compound	case	theory	remark	total formation energy of the relaxed residual defects [eV]
Sb2Te3	primary knock-on antimony atom, tetradymite structure, primary knock-on with 6 Te bonds, 140 atoms at 0 K, r2SCAN+rVV10 cell, initial momentum along [-0.07 1 -0.93 -0.04], 44° from the nearest bonded neighbour, 2.0 Å impact parameter on the Sb atom 3.8 Å ahead, recoil energy 9.95 eV, single run	RPBE on r²SCAN geometries	not checked against measurements	2.55